Calculated properties

Crystal  Symmetry  Case  Theory  Remark  Result
precursor complex of the gas-phase MoO2Br2 + SiH3OH reaction yielding MoO(OSiH3)(OH)Br2  -  singlet; second reactant: a molecular model of a lone silanol, in its smallest model; surface modeled: silica  ωB97X-D3(BJ)  -  H-O internuclear distance for the bond broken in going from reactants to products 0.97 Å; Mayer bond order for the hydrogen–oxygen bond that undergoes cleavage in the reaction 0.92; Mo–O distance (bond formed in the reaction) 2.37 Å; Mayer bond order of the Mo–O bond formed in the reaction 0.20; H–O distance (bond formed in the reaction) 3.34 Å; Mayer bond order of the H–O bond formed in the reaction 0.00
I_Se in free-standing monolayer 2H-MoSe2  -  -  HSE06  such values missed their lab check  E(0/+) - E_VBM 1.16 eV; E_CBM - E(0/+) 0.82 eV; vacuum-referenced (+1/0) charge transition level -4.57 eV
dissociation of adsorbed RhCl3 into adsorbed RhCl2 and Cl on Rh(111)  -  -  r2SCAN+rVV10//rev-vdW-DF2  the same calculation in rev-vdW-DF2 missed its lab check; it probably has a faster way to split; the saddle is mainly another motion than the bond's breaking; the slab's lower magnetic state isn't used  activation barrier relative to the adsorbed reactant 0.28 eV; saddle-point energy with respect to the gaseous reactant -5.04 eV
amorphous SiO2 with 4.1×10¹⁴ OH/cm²  -  tetrakis(dimethylamido)hafnium adsorbed on a full inhibitor layer of pivalic acid (bound by tBuCOOH + OH* → C5H9O2* + H2O; 2.8 per nm²), 1.45 nm² periodic slab model  optB88-vdW//r2SCAN+rVV10  not checked against measurements; one patch of a glass that a learned potential made; the slab has a lower form  ΔE_ads for the molecularly adsorbed state (negative = stable) -1.14 eV
trigonal tantalum heminitride  P-3m1  randomly distributed S_N substitutional defects, defect-to-lattice-site ratio 3.0:100, corresponding to 9% of the nitrogen positions  r2SCAN on PBEsol geometries  -  approximate relative contribution of tantalum to the PDOS at EF 95 %; approximate relative contribution of nitrogen to the PDOS at EF 4 %; approximate relative contribution of sulfur to the PDOS at EF 0.0 %
cubic PtAl  P213  Al monovacancy (VAl)  r2SCAN + dilute-defect thermodynamics  this method missed its lab check on diffusion in compounds  apparent defect formation energy at 300 °C, stoichiometric composition 1.65 eV; apparent defect formation energy at 300 °C, 0.2 at.% excess Al 2.86 eV; apparent defect formation energy at 300 °C, 0.2 at.% excess Pt 0.87 eV
single cobalt adatom on copper (100) subjected to 1.5% in-plane biaxial compression  -  -  transition-state theory on r2SCAN+rVV10  not checked against measurements; the prefactor is assumed, and may be tenfold off  kex per path, adatom ↔ surface atom (T = 25 °C) 2.3e-06 s⁻¹; kex per path, adatom ↔ surface atom (T = 100 °C) 0.011 s⁻¹; kex per path, adatom ↔ surface atom (T = 250 °C) 160 s⁻¹; kex per path, adatom ↔ surface atom (T = 400 °C) 32000 s⁻¹
initially bare bixbyite In2O3(111), after adsorbing 3.4 HF per nm²  -  reaction HF(g) → HF(surface, split or whole), 1.78 nm² cell  rev-vdW-DF2//r2SCAN+rVV10  not checked against measurements; a rebuilt layer, which a real surface needn't reach  coverage-averaged reaction energy, 0 → this coverage -1.42 eV; mean reaction energy between 1.7 nm⁻² and this coverage -1.09 eV
monoclinic HfO2  P21/c  As on O's site, on the O site with 3 Hf neighbours at a mean 2.08 Å, net spin 0 μB at charge +7 and 1 μB at charge +6  HISS  it has rearranged away from the named sites; one charge is never the lowest (negative U); an unsure charge correction; this method missed its lab check  E(6+/7+) - E_VBM 2.79 eV; E_CBM - E(6+/7+) 3.79 eV
clean (110) facet of Mo  -  reaction Ru(tmm)(CO)3 → Ru(tmm)(CO)2* + CO* (Ru(tmm)(CO)3 = tricarbonyl(trimethylenemethane)ruthenium) at a full inhibitor layer of aniline (bound by aniline → C6H6N* + ½ H2; 2.6 per nm²), 1.54 nm² periodic slab model  optB88-vdW//r2SCAN+rVV10  not checked against measurements; the inhibitors move aside, over an unknown barrier  ΔE, separated reactants → adsorbed products -0.03 eV
F/Si(100)-(2×1) (two F per dimer, one on each atom)  -  one impact of a neutral 25 eV Ar atom, incident along the normal, on a line that passes 1.31 Å from Si 2.5 Å below the top and 0.63 Å from Si 3.9 Å below the top, slab at 0 K, depths below the host's highest atom, negative above it  r2SCAN molecular dynamics  one trajectory, not a mean  slab KE at t = 37.4 fs 0.81 eV; slab KE at t = 43.9 fs 0.84 eV; slab KE at t = 54.1 fs 2.39 eV; slab KE at t = 69.5 fs 5.35 eV; slab KE at t = 215.6 fs 5.57 eV; slab KE at t = 377.6 fs 6.30 eV
aluminum-doped 4H-SiC (P6_3mc) containing 3.0×10²¹ cm⁻³ of substitutional Al_C (6.25% of that sublattice)  -  neutral dopant in a periodic supercell, hexagonal site with 4 Si neighbors, undoped r2SCAN lattice parameters, 3m site symmetry, without SOC  TASK on r2SCAN geometries  not checked against measurements; another form is close in energy, and other methods may prefer it  calculated mean energy of the lowest majority-spin impurity band in the gap (above the valence band edge) 0.46 eV; calculated bottom of the lowest majority-spin impurity band in the gap (above the valence band edge) -0.31 eV; calculated top of the lowest majority-spin impurity band in the gap (above the valence band edge) 1.15 eV; occupancy of the lowest majority-spin impurity band in the band gap 100 %; share on Al of the lowest majority-spin impurity band in the gap 20 %; share on Al's neighbors of the lowest majority-spin impurity band in the gap 34 %